Computed values

Within DFT (r2SCAN), tetragonal C1 S1 Sc2 (P-4m2) is found to have a theoretical density of 2.815 g cm⁻³, a mean distance to the closest neighbouring atom of 2.268 Å, an a-axis length of 3.690 Å, a lattice constant c of 5.804 Å and a ⟨dNN⟩ (Sc site, 2-fold coordination) of 2.177 Å. triclinic Ge1 Hg3 O4 (P1) (biaxial ε∥ = -1.5%, (100) plane) was studied in rev-vdW-DF2, where its computed band gap equals 1.62 eV. monoclinic S1 Se3 Te2 Ti1 Zr2 (Cm) was studied in DFT (LDA), where its density of states within about 0.2 eV of the Fermi energy equals 0.261 states/eV per atom. Within BEEF-vdW, tetragonal Al1 N1 Nb1 (P4/nmm) is found to have a density of states within about 0.2 eV of the Fermi energy of 0.395 states/eV per atom. Within vdW-DF2, Co2RuNiCu3 (Fmm2) (I4mm order with 40% unlike pairs) (remark: doubtful: it includes the strain energy of another functional's geometry) is found to have a ΔE relative to the Amm2 configuration of -25.24 meV atom⁻¹. SnGeO4 (Cm) was studied in GW (G₀W₀@PBEsol), where its computed band gap equals 2.98 eV. Within rVV10, ZrTi4Se10 (P-3m1) (on the lattice of ZrTi4S10) is found to have an elastic tensor component C33 of 135.1 GPa, an elastic tensor component C44 of 37.99 GPa and a ν (Hill average) of 0.273. Within DFT (r2SCAN), triclinic Ag1 Ga1 O1 S1 (P1) (ordering with P1 symmetry, 60% of pairs unlike) is found to have a theoretical density of 5.481 g cm⁻³, a mean distance to the closest neighbouring atom of 2.104 Å, an a-axis length of 5.793 Å, a cell parameter along the b axis of 6.216 Å and a lattice constant c of 7.667 Å.